Calculated properties

Task: estimate the PBEsol result for Cs2Rh2SeS3 in Cm, No. 8.
Answer: transverse sound velocity vt of the polycrystalline aggregate 2.453 km/s and Debye temperature from elastic wave velocities 288.9 K

Q: What does r2SCAN give for Ca2La2Pd2CuAg in Cm, No. 8?
A: The transverse sound velocity vt of the polycrystalline aggregate is 1.766 km/s and the Debye temperature from elastic wave velocities is 201.1 K.

Task: estimate the PET-MAD-S 1.6 (machine-learned potential) result for La2Ru4Al3InB2 in I4mm, No. 107.
Answer: transverse sound velocity vt of the polycrystalline aggregate 3.212 km/s and Debye temperature from elastic wave velocities 411.2 K

Q: What does PET-OMat-S (machine-learned potential) give for Mn2AlGaGe2 (manganese aluminum gallium germanide) in Imma, No. 74?
A: The transverse sound velocity vt of the polycrystalline aggregate is 2.903 km/s and the Debye temperature from elastic wave velocities is 391.0 K.